Calculated properties

triclinic C$_{22}$H$_{32}$N$_{2}$O$_{5}$ (P1) / r²SCAN + spin-orbit coupling / spin-splitting energy ΔE (VB): 0.00 meV / energy separation of the spin-split conduction bands: 0.00 meV
tetragonal potassium niobate / r²SCAN + spin-orbit coupling / spin-splitting energy ΔE (VB): 0.00 meV / energy separation of the spin-split conduction bands: 0.00 meV
triclinic C$_{17}$H$_{10}$ClN$_{3}$O$_{2}$ (P-1) / r²SCAN + spin-orbit coupling / spin-splitting energy ΔE (VB): 0.00 meV / α (VB spin splitting): 0.00 eV Å / energy separation of the spin-split conduction bands: 0.00 meV / spin-splitting strength α in the conduction band: 0.00 eV Å
K2CaMgBr6 (P21/c) / r²SCAN + spin-orbit coupling / spin-splitting energy ΔE (VB): 0.00 meV / α (VB spin splitting): 0.00 eV Å / energy separation of the spin-split conduction bands: 0.00 meV / spin-splitting strength α in the conduction band: 0.00 eV Å
monoclinic AlBa$_{2}$SiP (P2$_{1}$/m) / r²SCAN + spin-orbit coupling / spin-splitting energy ΔE (VB): 0.00 meV / α (VB spin splitting): 0.00 eV Å / energy separation of the spin-split conduction bands: 0.00 meV / spin-splitting strength α in the conduction band: 0.00 eV Å
hexagonal BaPdTe (barium palladium telluride) (P6$_{3}$/mmc) / r²SCAN + spin-orbit coupling / spin-splitting energy ΔE (VB): 0.00 meV / α (VB spin splitting): 0.00 eV Å / energy separation of the spin-split conduction bands: 0.00 meV / spin-splitting strength α in the conduction band: 0.00 eV Å
hexagonal LuK$_{3}$Si$_{2}$O$_{7}$ (P6$_{3}$/mmc) / r²SCAN + spin-orbit coupling / spin-splitting energy ΔE (VB): 0.00 meV / α (VB spin splitting): 0.00 eV Å / energy separation of the spin-split conduction bands: 0.00 meV / spin-splitting strength α in the conduction band: 0.00 eV Å
orthorhombic AlNaSeS (I2$_{1}$2$_{1}$2$_{1}$) / r²SCAN + spin-orbit coupling / spin-splitting energy ΔE (VB): 68 meV / energy separation of the spin-split conduction bands: 0.00 meV
tetragonal indium tellurate (P4$_{2}$/mnm) / r²SCAN + spin-orbit coupling / spin-splitting energy ΔE (VB): 0.00 meV / α (VB spin splitting): 0.00 eV Å / energy separation of the spin-split conduction bands: 0.00 meV / spin-splitting strength α in the conduction band: 0.00 eV Å
triclinic AuTlH$_{2}$Cl$_{8}$ (P-1) / r²SCAN + spin-orbit coupling / spin-splitting energy ΔE (VB): 0.00 meV / α (VB spin splitting): 0.00 eV Å / energy separation of the spin-split conduction bands: 0.00 meV / spin-splitting strength α in the conduction band: 0.00 eV Å
Sr3ZnSi2 (P21/c) / r²SCAN + spin-orbit coupling / spin-splitting energy ΔE (VB): 0.00 meV / α (VB spin splitting): 0.00 eV Å / energy separation of the spin-split conduction bands: 0.00 meV / spin-splitting strength α in the conduction band: 0.00 eV Å
Hg3PI3 (Pm) / r²SCAN + spin-orbit coupling / spin-splitting energy ΔE (VB): 19 meV / α (VB spin splitting): 0.66 eV Å / energy separation of the spin-split conduction bands: 9 meV / spin-splitting strength α in the conduction band: 0.30 eV Å
monoclinic Hg$_{2}$As$_{3}$Cl (C2/c) / r²SCAN + spin-orbit coupling / spin-splitting energy ΔE (VB): 0.00 meV / α (VB spin splitting): 0.00 eV Å / energy separation of the spin-split conduction bands: 0.00 meV / spin-splitting strength α in the conduction band: 0.00 eV Å
Ba2Sc2O5 (Ima2) / r²SCAN + spin-orbit coupling / spin-splitting energy ΔE (VB): 0.00 meV / energy separation of the spin-split conduction bands: 0.00 meV
IrSF (R3m) / r²SCAN + spin-orbit coupling / spin-splitting energy ΔE (VB): 200 meV / α (VB spin splitting): 0.53 eV Å / energy separation of the spin-split conduction bands: 450 meV
monoclinic CuP$_{4}$Se$_{3}$Cl (P2$_{1}$/c) / r²SCAN + spin-orbit coupling / spin-splitting energy ΔE (VB): 0.00 meV / α (VB spin splitting): 0.00 eV Å / energy separation of the spin-split conduction bands: 0.00 meV / spin-splitting strength α in the conduction band: 0.00 eV Å
Li4ZnTeO6 (C2) / r²SCAN + spin-orbit coupling / spin-splitting energy ΔE (VB): 5 meV / energy separation of the spin-split conduction bands: 0.00 meV
monoclinic CaSrGeS$_{4}$ (P2$_{1}$/m) / r²SCAN + spin-orbit coupling / spin-splitting energy ΔE (VB): 0.00 meV / α (VB spin splitting): 0.00 eV Å / energy separation of the spin-split conduction bands: 0.00 meV / spin-splitting strength α in the conduction band: 0.00 eV Å
W3Se2S4 (P3m1) / r²SCAN + spin-orbit coupling / spin-splitting energy ΔE (VB): 430 meV / energy separation of the spin-split conduction bands: 9 meV
hexagonal CoAuS$_{2}$ (cobalt gold sulfide) (P6$_{3}$/mmc) / r²SCAN + spin-orbit coupling / spin-splitting energy ΔE (VB): 0.00 meV / α (VB spin splitting): 0.00 eV Å / energy separation of the spin-split conduction bands: 0.00 meV / spin-splitting strength α in the conduction band: 0.00 eV Å
monoclinic acetonitrile (P2$_{1}$/c) / r²SCAN + spin-orbit coupling / spin-splitting energy ΔE (VB): 0.00 meV / α (VB spin splitting): 0.00 eV Å / energy separation of the spin-split conduction bands: 0.00 meV / spin-splitting strength α in the conduction band: 0.00 eV Å
tetragonal Cs$_{2}$HgF$_{4}$ (cesium mercury fluoride) (I4/mmm) / r²SCAN + spin-orbit coupling / spin-splitting energy ΔE (VB): 0.00 meV / α (VB spin splitting): 0.00 eV Å / energy separation of the spin-split conduction bands: 0.00 meV / spin-splitting strength α in the conduction band: 0.00 eV Å
As2Se3 (C2/m) / r²SCAN + spin-orbit coupling / spin-splitting energy ΔE (VB): 0.00 meV / α (VB spin splitting): 0.00 eV Å / energy separation of the spin-split conduction bands: 0.00 meV / spin-splitting strength α in the conduction band: 0.00 eV Å
monoclinic C$_{14}$H$_{10}$F$_{6}$N$_{6}$ (C2/c) / r²SCAN + spin-orbit coupling / spin-splitting energy ΔE (VB): 0.00 meV / α (VB spin splitting): 0.00 eV Å / energy separation of the spin-split conduction bands: 0.00 meV / spin-splitting strength α in the conduction band: 0.00 eV Å
tetragonal K$_{4}$TlF$_{5}$ (potassium thallium fluoride) (I4/m) / r²SCAN + spin-orbit coupling / spin-splitting energy ΔE (VB): 0.00 meV / α (VB spin splitting): 0.00 eV Å / energy separation of the spin-split conduction bands: 0.00 meV / spin-splitting strength α in the conduction band: 0.00 eV Å
orthorhombic La$_{3}$AlSe$_{6}$ (lanthanum aluminum selenide) (Cmc2$_{1}$) / r²SCAN + spin-orbit coupling / spin-splitting energy ΔE (VB): 5 meV / α (VB spin splitting): 0.07 eV Å / energy separation of the spin-split conduction bands: 0.00 meV
monoclinic YbSiN$_{2}$ (P2$_{1}$/c) / r²SCAN + spin-orbit coupling / spin-splitting energy ΔE (VB): 0.00 meV / α (VB spin splitting): 0.00 eV Å / energy separation of the spin-split conduction bands: 0.00 meV / spin-splitting strength α in the conduction band: 0.00 eV Å
rhombohedral K$_{2}$PbCr$_{2}$O$_{8}$ (potassium lead chromium oxide) (R-3m) / r²SCAN + spin-orbit coupling / spin-splitting energy ΔE (VB): 0.00 meV / α (VB spin splitting): 0.00 eV Å / energy separation of the spin-split conduction bands: 0.00 meV / spin-splitting strength α in the conduction band: 0.00 eV Å
monoclinic C$_{2}$HAg$_{2}$ClN$_{2}$S$_{2}$ (P2$_{1}$/c) / r²SCAN + spin-orbit coupling / spin-splitting energy ΔE (VB): 0.00 meV / α (VB spin splitting): 0.00 eV Å / energy separation of the spin-split conduction bands: 0.00 meV / spin-splitting strength α in the conduction band: 0.00 eV Å
tetragonal strontium chromate (I4$_{1}$/amd) / r²SCAN + spin-orbit coupling / spin-splitting energy ΔE (VB): 0.00 meV / α (VB spin splitting): 0.00 eV Å / energy separation of the spin-split conduction bands: 0.00 meV / spin-splitting strength α in the conduction band: 0.00 eV Å
triclinic C$_{16}$H$_{15}$FN$_{4}$O (P-1) / r²SCAN + spin-orbit coupling / spin-splitting energy ΔE (VB): 0.00 meV / α (VB spin splitting): 0.00 eV Å / energy separation of the spin-split conduction bands: 0.00 meV / spin-splitting strength α in the conduction band: 0.00 eV Å
orthorhombic KSn$_{3}$As$_{3}$ (potassium tin arsenide) (Pnma) / r²SCAN + spin-orbit coupling / spin-splitting energy ΔE (VB): 0.00 meV / α (VB spin splitting): 0.00 eV Å / energy separation of the spin-split conduction bands: 0.00 meV / spin-splitting strength α in the conduction band: 0.00 eV Å